Computed values

Task: estimate the r2SCAN+rVV10 result for a free-standing (100) film of 8 cation layers cut from tetragonal (P42/nmc) Hf0.5Zr0.5O2 (indexed on a 3.6 × 3.6 × 5.2 Å cell, Hf and Zr in alternate planes, with 3 × (O replaced by 2 F) on each face per 37 Å² cell) (remark: not checked against measurements; it may have no barrier to the lower form; only metastable).
Answer: effective coordination number (ECN) in cation layer 1, counting from the face with higher E<sub>vac</sub> 5.7, effective coordination number (ECN) in cation layer 2, counting from the face with higher E<sub>vac</sub> 6.8, effective coordination number (ECN) in cation layer 3, counting from the face with higher E<sub>vac</sub> 6.6, effective coordination number (ECN) in cation layer 4, counting from the face with higher E<sub>vac</sub> 6.7, effective coordination number (ECN) in cation layer 5, counting from the face with higher E<sub>vac</sub> 6.8 and effective coordination number (ECN) in cation layer 6, counting from the face with higher E<sub>vac</sub> 6.5

Task: estimate the r2SCAN+rVV10 result for polar o-HfO<sub>2</sub> (110) (bulk Pmn2_1, free-standing slab, 5 cation layers) (indexed with a = 3.4 Å, b = 5.1 Å, c = 3.8 Å, clean slab biaxially strained by -1.5%) (remark: not checked against measurements).
Answer: effective coordination number in cation layer 1 from the surface, averaged over both faces 5.7, effective coordination number in cation layer 2 from the surface, averaged over both faces 6.7 and effective coordination number in cation layer 3 from the surface, averaged over both faces 6.6